{"formula": "ordered Sn0.5Ge0.5", "case": "(100) film, ca. 11 Å thick, outermost tin exchanged for lead", "xc": "PBEsol", "average nearest-neighbor distance ⟨d_NN⟩ [Å]": 2.725, "distance between the outermost atomic planes [Å]": 10.05, "nearest-neighbour distance from a substitution site to the rest of the slab [Å]": 2.869}
{"formula": "MoMn", "sg": "No. 65", "case": "(010) surface, film thickness 6.4 Å", "xc": "PBEsol", "remark": "doubtful", "average nearest-neighbor distance ⟨d_NN⟩ [Å]": 2.515, "extent of the slab's atomic coordinates along the surface normal [Å]": 4.255, "smallest interatomic separation [Å]": 2.481}